Simulation summary

With r²SCAN+rVV10, we obtain for a surface Ge atom (bonded to 3 Ge, and to Hf of the adsorbate; 0.2 Å above the adsorbate-free surface's top heavy atom) beside the adsorbed product of the step Ge-H* + Hf(NEtMe)4 → Ge-Hf(NEtMe)3* + HNEtMe on Ge(100)-(2×1), with one H on each dimer atom (coverage 0.78 per nm²) (remark: the product may have lower forms) a shortest Ge–Ge bond length of 2.47 Å, a longest Ge–Ge bond length of 2.52 Å and a Ge–Hf bond length to the adsorbate of 2.79 Å.